* O vacancy near the SiO2/GaN interface, polar faces of GaN, 4.4 Å into the amorphous SiO2 from interface 1, the Ga face, (0001), of GaN against SiO2, at a site bonded to 2 Si: HISS (remark: one site in one model; one charge is only metastable; the defect moves or rebonds away from this site; a nearby site is lower; a lower state of another sort isn't counted; not converged with the cell's size; the same calculation in HSE06 missed its lab check) thermodynamic charge transition level ε(+2/+1) referenced to the GaN valence band maximum 6.63 eV